Calculated properties

formula & symmetry & system & method & result \\
\hline
(10-10)-oriented PdSe2Zr6 surface & P-62m, #189 & 6.4 Å film & r2SCAN+SOC & mean density of states in a window of roughly ±0.2 eV centred on E_F 1.387 states/eV per atom \\
CrIr4 & I4/m & (001) surface, 3.8 Å film & PBEsol & mean density of states in a window of roughly ±0.2 eV centred on E_F 1.594 states/eV per atom; degree of spin polarisation around E_F 15.81 %; maximum site-projected spin moment 2.143 μB \\